Computed values

r2SCAN gives CaMg2F6 in C2/m a stiffness matrix element C46 of 8.3 GPa.